Simulation summary

Compound  Case  Method  Remark  Minimum segregation energy over all sites, relative to a substitutional site in bulk Cu (negative if bound) [eV]
chlorine at the Σ5 (210)[001] symmetric tilt grain boundary in fcc copper  1 solute atom per 0.86 nm²  RPBE  the same calculation in r2SCAN missed its lab check  -1.03